PBE0 predicts that chromium(III) fluoride (CrF3) (#167) has a maximum atomic magnetic moment μ_max of 2.42 μ_B, a saturation magnetization of 0.00 T and an energy advantage of parallel spin alignment over the best alternative arrangement of -21 meV per magnetic atom. As measured, it has an ordered moment of 3 μB (for Cr, 4.2 K).

r2SCAN gives O4RuTi (#65) a maximum atomic magnetic moment μ_max of 1.05 μ_B, a saturation magnetization of 0.00 T, a magnitude of the spin polarisation P at the Fermi energy of 0.00 % and an energy advantage of parallel spin alignment over the best alternative arrangement of -84 meV per magnetic atom.